Simulation summary

the polar dissociation of an isolated IrH(CO) molecule to Ir(CO)⁺ and H⁻ by electron impact was studied in B2GP-PLYP-D3(BJ)//ωB97X-D3(BJ) (remark: not checked against measurements; includes a large, rough spin-orbit shift), where its minimum energy thermochemically required for the reaction at 0 K equals 10.95 eV.